Computed values

| compound | symmetry | system | method | result |
|---|---|---|---|---|
| rhombohedral Cl3CsGe | R3m | - | DFT (PBE) | min. optical phonon freq. at Γ (imag. as negative) 24.93 cm^-1 |
| Ti2GeO6 | C222 | - | SevenNet-l3i5 (machine-learned potential) | min. optical phonon freq. at Γ (imag. as negative) -31.90 cm^-1 |
| hexagonal Na3Sb | P63/mmc | (0001) plane strained biaxially by -0.75% | WC | min. optical phonon freq. at Γ (imag. as negative) 48.52 cm^-1 |
| O6PbSnZr2 | P4/mmm | - | DFT (PBE) | min. optical phonon freq. at Γ (imag. as negative) -157.3 cm^-1; mean high-frequency relative permittivity 7.219; directionally averaged long-wavelength refractive index 2.687; birefringence Δn (ne − no) 0.002 |